First-principles data

| Compound | Space group | System | Theory | Remark | Result |
|---|---|---|---|---|---|
| Ag₄Al | #65 | - | DFT (r2SCAN) | - | energy of formation 0.07 eV/atom |
| Ti6Zn2C | P-62m | - | DFT-PBEsol | - | energy of formation -0.25 eV/atom |
| white P | P-1 | - | r2SCAN+D3(BJ) | - | lowest optical phonon at the zone centre (negative if imaginary) 22.56 cm⁻¹ |
| Na₂TlInBr₄ | #10 | uniaxial [100] strain of +3% | N12 | - | energy relative to the unstrained cell 1.199 meV/atom; uniaxial stress, positive in tension 0.466 GPa |
| SrTiF₆ | #166 | - | LDA+U | without LO-TO splitting | top optical phonon 633 cm-1 |
| Ba₃OTe₂ | #164 | - | DFT-PBEsol | - | hole mass (harmonic mean over directions) 0.422 m_e |
| CuTi₂Sb₂P | #8 | - | DFT-PBEsol | - | density of states within about 0.4 eV of the Fermi level 0.697 states/eV per atom; shear modulus (Hill average) 53.71 GPa; Young's modulus (Hill average) 139.5 GPa; highest zone-centre vibration of the computed cell 287.7 cm⁻¹; energy of mixing from CuTi2Sb3 and CuTi2P3 in the P-4m2 structure 87.00 meV/atom; Poisson's ratio (Hill average) 0.299 |
| TaMo₂SiC₄ | #156 | - | DFT (r2SCAN) | without LO-TO splitting | top optical phonon 732 cm-1 |